{"compound": "the reaction AlH3(N(CH3)3)* → AlH3* + N(CH3)3* on Rh(111) precovered with 2.5 Me-amd per nm²", "system": "1.57 nm² cell, Me-amd: N,N'-dimethylacetamidinate", "method": "harmonic transition-state theory on rev-vdW-DF2", "remark": "this method missed its lab check on clean surfaces' barriers; it may split as it lands; no saddle, and the path may rise further; may be too fast, as any rise to the separated fragments isn't counted", "200 °C forward rate constant, log10(k/s⁻¹)": 3.4, "300 °C forward rate constant, log10(k/s⁻¹)": 5.4, "400 °C forward rate constant, log10(k/s⁻¹)": 6.8}
{"compound": "the reaction MoO2(acac)2* → MoO(acac)2* + O* on Mo(110) precovered with 24.0 B per nm²", "system": "1.75 nm² cell, acac: acetylacetonate", "method": "harmonic transition-state theory on rev-vdW-DF2", "remark": "this method missed its lab check on clean surfaces' barriers; a ligand has nearly left the adsorbed molecule; the barrier may be too high, as the path starts above the reactants' lowest state; the search may have missed a lower arrangement of the layer; may be too fast, as any rise to the separated fragments isn't counted", "200 °C forward rate constant, log10(k/s⁻¹)": -2.4, "300 °C forward rate constant, log10(k/s⁻¹)": 0.2, "400 °C forward rate constant, log10(k/s⁻¹)": 2.1}